DFT results

[WC] monoclinic In2Al2NAs3 (Pm, No. 6), +2.4% uniaxial strain along [100], other dimensions held: density of states N(E) averaged over approximately EF ± 0.2 eV = 0.087 states/eV per atom, E(ε) − E(0) = 3.639 meV/atom, applied uniaxial stress (σ > 0 for tension) = 2.225 GPa
[PET-OMAD-S (machine-learned potential)] cubic AgCu2Sn (F-43m, No. 216): elastic constant C11 = 93.89 GPa, elastic constant C12 = 115.9 GPa, elastic constant C44 = 25.15 GPa
[DFT (PBEsol)] trigonal CuCd5O6 (P31m, No. 157): largest atomic spin magnetic moment = 0.570 Bohr magnetons
[DFT (PBE)] VN (P4/nmm), at 8 GPa: lattice parameter a = 2.858 Å, unit-cell edge length c = 4.178 Å, crystallographic density Dx = 6.319 g cm⁻³, mean nearest-neighbor separation = 2.030 Å, min. N–1NN distance = 2.030 Å, longest N–neighbour distance in the first coordination sphere = 2.138 Å [observed: VN (face-centred cubic, Fm-3m) at ambient pressure: density 6.13 g/cm³]
[PET-OMat-S (machine-learned potential)] monoclinic Al2TaVO8 (Cm, No. 8): bulk modulus K = 167 GPa
[PBE+rVV10L] tetragonal CuInSn2P4 (I-4, No. 82), +1.2% uniaxial strain along [001]: calculated minimum direct band gap = 0.199 eV
[PET-OMAD-S (machine-learned potential)] trigonal Al3PAsSb (P3m1, No. 156): heat of formation = -0.3 eV atom⁻¹
[DFT (LDA)] hexagonal CaCuGeSe3 (P-6, No. 174) (remark: doubtful: it includes the strain energy of another functional's geometry): heat of formation = -0.5 eV atom⁻¹
[DFT (r2SCAN)] orthorhombic PtSn4 (Ccce, No. 68), -2.4% biaxial strain in the (001) plane: longest Sn–neighbour distance in the first coordination sphere = 2.999 Å, strain component in the direction normal to (001) = 1.664 %
[DFT (r2SCAN)] rhombohedral MgNiO2 (R-3m, No. 166): largest atomic spin magnetic moment = 1.642 Bohr magnetons
[DFT (PBE)] hexagonal HfW5N6 (P-6m2, No. 187): V/N = 10 Å^3/atom
[hybrid DFT (HSE06)] orthorhombic ordered Ba0.5Sr0.5Zr0.5Ti0.5O3 (Pmm2, No. 25), +0.75% uniaxial strain along [001]: calculated electronic band gap = 4.0 eV